First-principles data

With rev-vdW-DF2//r2SCAN+rVV10, we obtain for SiH4 on the bare GaP(110) surface (0.80 intact molecules per nm²) (remark: the same calculation in r2SCAN+rVV10 missed its lab check) an adsorption energy (negative if bound) of -0.33 eV.